Within harmonic phonons in HSE06 (as a correction to r2SCAN's), aluminum arsenate (AlAsO4) (P2/c) is found to have a mean phonon wavenumber at the HSE06 level of 498 cm-1, a ZPE (HSE06) of 92.7 meV atom⁻¹, a minimum HSE06 phonon frequency at q-points that double the primitive cell (imaginary shown as negative) of 150 cm-1 and a HSE06 maximum phonon frequency ω_max of 905 cm-1.
Within harmonic phonons in HSE06 (as a correction to r2SCAN's), VBO4 (P2/c) is found to have a mean phonon wavenumber at the HSE06 level of 541 cm-1, a ZPE (HSE06) of 100.7 meV atom⁻¹, a HSE06 frequency of the lowest cell-doubling zone-boundary mode (imaginary modes shown as negative) of 43 cm-1, a HSE06 maximum phonon frequency ω_max of 1194 cm-1, a ⟨F⟩_V (HSE06) of 879 N/m and an average vibrational frequency of V (HSE06) of 447 cm-1.
Within harmonic phonons in HSE06 (with PBEsol+U's Born charges), SrV4O9 (P4/n) is found to have a mean phonon wavenumber at the HSE06 level of 405 cm-1, a ZPE (HSE06) of 75.4 meV atom⁻¹, a HSE06 frequency of the lowest cell-doubling zone-boundary mode (imaginary modes shown as negative) of 40 cm-1, a HSE06 maximum phonon frequency ω_max of 1116 cm-1, a per-axis RMS thermal displacement of Sr atoms at 0 K from HSE06 of 0.0416 Å and a ⟨F⟩_Sr (HSE06) of 103 N/m.